Calculated properties

Sn2Te2Se (space group Cmc21, No. 36), uniaxially strained by -1.5% along [100] by PET-MAD-S 1.6 (machine-learned potential) → energy relative to the unstrained cell 0.860 meV/atom, uniaxial stress, positive in tension -0.584 GPa